Computed values

ZrIrCuIn (F4̄3m); SCAN; average volume per atom: 17 Å³/atom
WAl3 (Pmm2); PBEsol; average volume per atom: 15 Å³/atom